Computed values

DFT-r2SCAN predicts that monoclinic ScSi₂ (scandium disilicide) (C2/m) has a formation energy of -0.26 eV per atom.

DFT-r2SCAN gives orthorhombic BaO₆Ru₂Sr (Imm2) a formation energy of -2.06 eV per atom.

SevenNet-0 (machine-learned potential) predicts that monoclinic Nb₅Ta₂ (C2/m) has a formation energy of -0.01 eV per atom.

SevenNet-l3i5 (machine-learned potential) gives trigonal AsO₆SbSr (P-31c) a formation energy of -1.84 eV per atom.

SevenNet-l3i5 (machine-learned potential) predicts that triclinic C₂₄H₁₂F₆ (P-1) (remark: doubtful: it includes the strain energy of another functional's geometry) has a formation energy of -0.31 eV per atom.

vdW-DF-cx gives tetragonal Ba₆LiMg (I4/mmm) (remark: doubtful: it includes the strain energy of another functional's geometry) a formation energy of 0.02 eV per atom.

DFT-HSE06 gives hexagonal As₂O₇Si (P6₃/m) a formation energy of -1.65 eV per atom.

SevenNet-l3i5 (machine-learned potential) predicts that tetragonal Ba₂O₇Sn₂Sr (I4/mmm) has a formation energy of -2.28 eV per atom.

SevenNet-l3i5 (machine-learned potential) gives tetragonal CdGaMn₂ (P4/mmm) a formation energy of 0.09 eV per atom.

PET-MAD-S 1.6 (machine-learned potential) gives HfPd6Al (Amm2) a formation energy of -0.77 eV per atom.

r2SCAN+rVV10 gives NiTlS (C2/m) a formation energy of -0.36 eV per atom.

MACE-MPA-0 (machine-learned potential) predicts that Gd3NbO7 (C2221) has a formation energy of -3.43 eV per atom.

DFT-HSE06 gives rhombohedral CdPb₂S₅Sn₂ (R-3m) a formation energy of -0.46 eV per atom.

DFT-PBEsol gives monoclinic CdO₄TiV (Cm) (remark: doubtful) a formation energy of -2.13 eV per atom.

MS-B86bl gives rhombohedral SrMnO₃ (strontium manganite) (R-3c) (remark: not the ground state) a formation energy of -2.23 eV per atom.

DFT-r2SCAN gives trigonal Mg₂S₄Ti (P-3m1) a formation energy of -1.52 eV per atom.